First-principles data

When SrIn12O19 (strontium indium oxide) [P6_3/mmc, #194] is calculated with G₀W₀@r²SCAN, before the exciton, the theoretical band gap by G0W0, before the exciton is 2.16 eV.
We ran G₀W₀@r²SCAN, before the exciton on beta-Al2Ca3N4 and found that its theoretical band gap by G0W0, before the exciton is 4.42 eV.